| compound | symmetry | functional | result |
|---|---|---|---|
| NaNH2 | Pmmn | HSE06 | calculated band gap 3.29 eV |
| MoO2Br2 | Cc | r²SCAN+rVV10 | calculated Kane energy of the transition across the least direct gap 0.03 eV |
| La1 Li2 N3 Si1 | C2/m | evGW0 | calculated band gap 3.12 eV |
| Sb1 Te1 Y1 | P4/nmm | phonons alone in PBEsol, at 300 K | mean free path of electrons at 300 K 12.9 nm |
| Ge1 Po1 Ti1 | R-3m | r²SCAN+rVV10 | density 7.83 g/cm³; energy above competing phases 84 meV/atom; cohesive energy 4.22 eV/atom; states at Fermi level 0.39 per eV per atom |
| Ti2TcPt | Fm-3m | r2SCAN | resistivity at 300 K of a square wire 8 nm wide in r2SCAN 44.3 μΩ cm |
| ilmenite-type CuVO3 | R-3 | HSE06 | calculated band gap 1.45 eV |
| sodium strontium tin sulfide (Na2SrSnS4) | Fmm2 | r²SCAN+rVV10 | static dielectric constant 13.7 |